Computed values

Compound, Symmetry, System, Functional, Remark, "Formation energy relative to the most stable Ta site in the extreme Mo-rich limit, where a native defect has zero formation energy [eV]", "Formation energy relative to the most stable Ta site in the extreme Si-rich limit, where a native defect has zero formation energy [eV]", ΔE_f relative to the most stable Ta site (midpoint chemical potentials) [eV]
tetragonal MoSi2, I4/mmm, Ta-on-Mo substitution (Ta_Mo), DFT (PBEsol), not checked against measurements, 1.59, 0.00, 0.00